[r2SCAN+rVV10] W(110) with adsorbed SiBr4 and no other surface species or termination layer, coverage 0.88 per nm², reacted: split into SiBr (on W) and 3 × Br (on W), 3 Br-Si bonds opened: nonlocal vdW term of the adsorption energy = -0.89 eV
[r2SCAN+rVV10] SiH2I2 adsorbed on bare Rh(111), coverage 1.01 per nm², reacted: split into SiH (on Rh), H (on Rh) and 2 × I (on Rh), 1 Si-H and 2 I-Si bonds opened: nonlocal vdW term of the adsorption energy = -0.84 eV
[r2SCAN+rVV10] Cl2 adsorbed on TiN(111) with a full monolayer of NH at the next N lattice sites, coverage 1.08 per nm², reacted: split into 2 × Cl (on Ti), 1 Cl-Cl bond opened (remark: an idealized termination): nonlocal vdW term of the adsorption energy = -0.11 eV
[r2SCAN+rVV10] HBr on a clean germanium (100) surface, p(2×2) reconstruction with asymmetric (buckled) dimers, coverage 0.78 per nm², reacted: split into Br (on Ge) and H (on Ge), 1 Br-H bond opened: nonlocal vdW term of the adsorption energy = -0.13 eV
[r2SCAN+rVV10] adsorption structure of NF3 on unterminated cubic TaN(100), distorted, coverage 0.65 per nm², reacted: split into N (on Ta) and 3 × F (on Ta), 3 F-N bonds opened (remark: the thin slab distorts; the surface is metastable, as it has a lower form): nonlocal vdW term of the adsorption energy = -0.08 eV
[r2SCAN+rVV10] HCl adsorbed on hydroxylated wurtzite ZnO(0001), with 5.6 bridging OH per nm², coverage 0.92 per nm², reacted: split into Cl (on Zn) and H (on O), 1 Cl-H bond opened (remark: the slab has an unscreened polarization field): nonlocal vdW term of the adsorption energy = -0.15 eV
[r2SCAN+rVV10] XeF2 on clean Si0.5Ge0.5(100)-p(2×2) with buckled dimers, coverage 0.82 per nm², reacted: split into Xe (unbound) and 2 × F (on Si), 2 Xe-F bonds opened (remark: one random arrangement of the alloy): nonlocal vdW term of the adsorption energy = -0.19 eV
[r2SCAN+rVV10] Ru(0001) with adsorbed InCl3 and no other surface species or termination layer, coverage 0.99 per nm², reacted: split into InCl (on Ru) and 2 × Cl (on Ru), 2 In-Cl bonds opened: nonlocal vdW term of the adsorption energy = -0.67 eV
[r2SCAN+rVV10] SiMe2(NMe2)2 adsorbed on bare monoclinic WO3(001), coverage 0.92 per nm², intact (remark: the gap nearly closes, so it's sensitive to the cell and method): nonlocal vdW term of the adsorption energy = -0.52 eV
[r2SCAN+rVV10] GaMe3 adsorbed on fluorinated rutile SnO2(110), with 4.7 terminal F and 4.7 bridging F per nm², coverage 0.78 per nm², intact (remark: partly dissociated, with a bond stretched by over 18%; the gap nearly closes, so it's sensitive to the cell and method; at best metastable, as a reacted form is lower in r2SCAN+rVV10): nonlocal vdW term of the adsorption energy = -0.32 eV
[r2SCAN+rVV10] NH2/Si(100)-(2×1) with OH and H on opposite ends of each dimer and every OH on the same side of the row, coverage 0.85 per nm², intact (remark: a self-trapped state could be lower; the gap nearly closes, so it's sensitive to the cell and method; at best metastable, as a reacted form is lower in r2SCAN+rVV10; a bond of the surface opens): nonlocal vdW term of the adsorption energy = -0.15 eV, change in zero-point energy upon adsorption = 0.19 eV, largest harmonic wavenumber of the adsorbed species = 3622 cm^-1
[r2SCAN+rVV10] AlMe3 adsorbed on bare β-Si3N4(10-10), coverage 0.76 per nm², reacted: split into AlCH3 (on N) and 2 × CH3 (on Si), 2 Al-C bonds opened: nonlocal vdW term of the adsorption energy = -0.34 eV